Simulation summary

Crystal & Space group & Theory & Shear modulus [GPa] & Elastic modulus [GPa] & Negative ratio of transverse to axial strain & Mass density [g/cm³] & Bulk modulus [GPa] & Universal elastic anisotropy (A$_U$) \\
\hline
La$_3$SiN & Pnma & r2SCAN+rVV10 & 21.0 & 57.7 & 0.37 & 6.12 & 75.0 & 0.90 \\